Calculated properties

formula, case, functional, calculated band gap (at the transition state) [eV]
wurtzite AlN with 4.17% Li and 8.33% Si on the cation sublattice, "zero stress, single Al42Si4Li2N48 SQS, lowest-energy unconstrained switching path found, 48 f.u. reversed", HSE06 on r²SCAN+rVV10 geometries, 4.5